1. (100)-oriented NiPt4Fe4 surface (space group I4/mmm, no. 139), slab thickness = 12.1 Å: HSE06 magnetization M 1.73 μB/atom
2. Mn2GeBr6 (space group C2/m, no. 12), two-dimensional crystal, layer count 1: r2SCAN+SOC magnetization M 1.11 μB/atom
3. MnGaSn, (001) film, about 12 Å thick, with Zn for the outermost Sn: HISS magnetization M 1.14 μB/atom
4. (11-20)-oriented NiCo surface (space group P-6m2, no. 187), slab thickness = 3.7 Å: PBEsol+SOC magnetization M 1.29 μB/atom